Simulation summary

formula  symmetry  system  theory  remark  result
triclinic Pb7S2Te5  P-1  substitutional Sb impurity at the Pb site (SbPb) (next to 6 Te), 1 of 14 replaced  optB86b-vdW  doubtful: it includes the strain energy of another functional's geometry  ΔE_sub 1.09 eV
trigonal La3Sb2S  P-3m1  neutral S vacancy defect (VS), pure-element reservoirs, 24-atom supercell  MS-PBEl  doubtful: it includes the strain energy of another functional's geometry  formation enthalpy 4.69 eV
monoclinic FeV11  C2/m  neutral vanadium vacancy defect (Va_V) (site 2 of 5), supercell of 24 atoms  r2SCAN+rVV10  -  near-Fermi-level density of states (DOS, window half-width ≈ 0.4 eV) 1.264 states/eV per atom
cubic Ga2Ti6Se  Fm-3m  -  vdW-DF-cx  doubtful: it includes the strain energy of another functional's geometry  E_f -0.33 eV atom⁻¹